DFT results

compound	space group	case	theory	result	experimental value
Ba4Tc3O12	R-3m	-	r2SCAN	ρ 6.59 g/cc; energy of cohesion 5.60 eV/atom	-
P2Sr2Ta	#72	-	r2SCAN	ρ 5.35 g/cc; energy relative to competing phases 224 meV per atom; energy of cohesion 4.58 eV/atom; electronic DOS g(EF) 0.62 per eV per atom	-
FeMnO8V2	#1	-	r2SCAN+U	shear modulus 91 GPa; Young's modulus 233 GPa	-
Cs10Ga9H4MnO24	#1	-	r2SCAN	ε_elec from r2SCAN 3.15	-
β-boron oxide	#36	-	r2SCAN	heat of formation -2.53 eV/atom	B2O3 (phase not stated): formation enthalpy = -1272.8 kJ/mol, or -2.6383 eV/atom (298 K)
Ba2O6Ru	#63	-	r2SCAN	maximum local magnetic moment 1.04 Bohr magnetons; saturation magnetization 0.00 T; abs(P(EF)) 0.00 %; energy of the lowest non-ferromagnetic order relative to the ferromagnetic state -27 meV per magnetic atom	-
Ag3VO4 (silver orthovanadate)	#160	-	DD-r2SCANH with spin-orbit coupling	calculated energy band gap 2.62 eV	-
IrRuTi3	#107	-	r2SCAN	net magnetization 0.00 Bohr magnetons per atom	-
In3O3Sc	#148	-	r2SCAN	ρ 5.30 g/cc; energy relative to competing phases 173 meV per atom; energy of cohesion 4.69 eV/atom; electronic DOS g(EF) 0.10 per eV per atom	-
NiSe4	#4	-	r2SCAN+rVV10	calculated energy band gap 0.00 eV	-
As2MgSn2	#166	non-spin-polarized	r2SCAN+rVV10	heat of formation -0.28 eV/atom	-
Ca3ScAlSb4	C2	-	r2SCAN	net magnetization 0.00 Bohr magnetons per atom	-